First-principles data

## interface between NbPt₂ and InAlAs₂(001)
r2SCAN with HSE06 band edges results
remark: this method failed its lab check
electron barrier: 0.54 eV
hole barrier: 0.82 eV

## Re(0001) bonded to HfO₂(110) (polar orthorhombic hafnia structure)
r2SCAN+rVV10 with HSE06 band edges results
electron barrier: 2.30 eV

## the interface of C54-TiSi2(010) on Si(001)
DFT-HSE06 results
remark: an idealized interface; the same calculation in r2SCAN failed its lab check
electron barrier: 0.38 eV
hole barrier: 0.77 eV

## Pm-3m ThRh3(100) on F-43m ScPtSb(100)
r2SCAN+rVV10 with HSE06 band edges results
remark: this method failed a lab check: a barrier's change between two metals on one substrate
electron barrier: 0.95 eV
hole barrier: -0.18 eV